Calculated properties

Calculations on the hydrogen-iron pair (Hᵢ–Fe_Ga) in hexagonal gallium nitride with HSE06 (remark: shallow levels aren't counted) yield a highest stable charge of 1 e and a lowest stable charge of 0 e. Calculations on the tin-calcium pair (Sn_Hf–Ca_Hf) in m-hafnia with HSE06 (remark: the host may rearrange around Ca_Hf–Sn_Hf(0); shallow levels aren't counted) yield a highest stable charge of 0 e.